Simulation summary

* 3C-silicon carbide, Mn-on-Si substitution (Mn$_{Si}$): r²SCAN N$_{unpaired}$ (q = +1) 2, N$_{unpaired}$ (q = 0) 3, N$_{unpaired}$ (q = -1) 4, local magnetic moment on the Mn atom in charge state +1, within its PAW sphere 2.23 Bohr magnetons, local magnetic moment on the Mn atom in charge state 0, within its PAW sphere 2.88 Bohr magnetons, local magnetic moment on the Mn atom in charge state -1, within its PAW sphere 3.42 Bohr magnetons
* polar orthorhombic zirconia, C-on-O substitution (C$_{O}$), at the 4a Wyckoff position with 3 Zr + 1 O neighbours, average distance 2.23 Å: r²SCAN N$_{unpaired}$ (q = +4) 0.0, N$_{unpaired}$ (q = +3) 1, N$_{unpaired}$ (q = +2) 0.0, N$_{unpaired}$ (q = +1) 1, N$_{unpaired}$ (q = -1) 1, N$_{unpaired}$ (q = -2) 0.0
* 2H-tungsten disulfide, Sr-on-W substitution (Sr$_{W}$): r2SCAN+rVV10 (remark: a lower state may be missing; the spin is unsure) N$_{unpaired}$ (q = -1) 1, local magnetic moment on the Sr atom in charge state -1, within its PAW sphere 0.05 Bohr magnetons
* tetragonal perovskite barium titanate, Mo-on-Ti substitution (Mo$_{Ti}$): r²SCAN (remark: the perfect host is probably unstable at 0 K; the spin is unsure) N$_{unpaired}$ (q = +2) 0.0, N$_{unpaired}$ (q = +1) 1, N$_{unpaired}$ (q = -1) 3, local magnetic moment on the Mo atom in charge state -1, within its PAW sphere 2.04 Bohr magnetons
* HfZrO4 (space group P21), N on O's site, an ordered alloy, on the 2a site with 2 Zr + 1 Hf + 1 O neighbours at a mean 2.21 Å: r²SCAN N$_{unpaired}$ (q = +5) 0.0, N$_{unpaired}$ (q = +4) 1, N$_{unpaired}$ (q = +3) 0.0, N$_{unpaired}$ (q = +2) 1, N$_{unpaired}$ (q = +1) 0.0, N$_{unpaired}$ (q = 0) 1
* α-silicon nitride, In-on-Si substitution (In$_{Si}$), 6c site, 4-fold coordinated by nitrogen, average site–N distance 1.74 Å: r²SCAN N$_{unpaired}$ (q = +1) 0.0, N$_{unpaired}$ (q = 0) 1, N$_{unpaired}$ (q = -1) 0.0, N$_{unpaired}$ (q = -3) 0.0
* 2H-molybdenum diselenide, P-on-Mo substitution (P$_{Mo}$): r2SCAN+rVV10 N$_{unpaired}$ (q = 0) 1, N$_{unpaired}$ (q = -1) 0.0, local magnetic moment on the P atom in charge state 0, within its PAW sphere 0.01 Bohr magnetons
* cuprite (cuprous oxide), Si-on-O substitution (Si$_{O}$): r²SCAN N$_{unpaired}$ (q = +2) 0.0, N$_{unpaired}$ (q = +1) 1, N$_{unpaired}$ (q = 0) 0.0, N$_{unpaired}$ (q = -1) 1, N$_{unpaired}$ (q = -2) 0.0, local magnetic moment on the Si atom in charge state +1, within its PAW sphere 0.07 Bohr magnetons
* rhombohedral yttrium oxyfluoride, Ta-on-Y substitution (Ta$_{Y}$): r²SCAN (remark: the spin is unsure) N$_{unpaired}$ (q = +2) 0.0, N$_{unpaired}$ (q = +1) 1, N$_{unpaired}$ (q = 0) 2, N$_{unpaired}$ (q = -3) 1, local magnetic moment on the Ta atom in charge state +1, within its PAW sphere 0.69 Bohr magnetons, local magnetic moment on the Ta atom in charge state 0, within its PAW sphere 1.40 Bohr magnetons
* rutile titanium dioxide, H interstitial (H$_{i}$): r²SCAN N$_{unpaired}$ (q = +1) 0.0, N$_{unpaired}$ (q = 0) 1
* rock salt magnesium oxide, Zn interstitial (Zn$_{i}$): r²SCAN (remark: the spin is unsure; a lower state may be missing) N$_{unpaired}$ (q = +2) 0.0, N$_{unpaired}$ (q = +1) 1, N$_{unpaired}$ (q = 0) 0.0, local magnetic moment on the Zn atom in charge state +1, within its PAW sphere 0.29 Bohr magnetons
* rutile SnO2 (space group P42/mnm), interstitial Pt: r²SCAN (remark: the spin is unsure; a lower state may be missing) N$_{unpaired}$ (q = +4) 0.0, N$_{unpaired}$ (q = +3) 1, N$_{unpaired}$ (q = +2) 0.0, local magnetic moment on the Pt atom in charge state +3, within its PAW sphere 0.55 Bohr magnetons
* zinc-blende AlAs (space group F-43m), W on Al's site: r²SCAN (remark: the spin is unsure) N$_{unpaired}$ (q = +1) 2, local magnetic moment on the W atom in charge state +1, within its PAW sphere 1.64 Bohr magnetons
* cubic diamond (carbon), substitutional W impurity (W$_{C}$): r²SCAN (remark: the spin is unsure) N$_{unpaired}$ (q = +2) 0.0, N$_{unpaired}$ (q = +1) 1, N$_{unpaired}$ (q = 0) 2, N$_{unpaired}$ (q = -1) 1, local magnetic moment on the W atom in charge state +1, within its PAW sphere 0.83 Bohr magnetons, local magnetic moment on the W atom in charge state 0, within its PAW sphere 1.61 Bohr magnetons
* ordered In$_{0.125}$Al$_{0.875}$N (space group #8), C-on-Al substitution (C$_{Al}$), atomically ordered alloy, substitution at the 4b Wyckoff site, 4 neighbouring N atoms, average site–N distance 1.89 Å: r²SCAN N$_{unpaired}$ (q = +1) 0.0, N$_{unpaired}$ (q = 0) 1, N$_{unpaired}$ (q = -1) 0.0, local magnetic moment on the C atom in charge state 0, within its PAW sphere 0.43 Bohr magnetons
* ordered Ga$_{0.125}$Al$_{0.875}$N (space group #8), O-on-N substitution (O$_{N}$), ordered alloy, Wyckoff 4b, NN: 3 Al + 1 Ga, d$_{avg}$ = 1.90 Å: r²SCAN N$_{unpaired}$ (q = 0) 1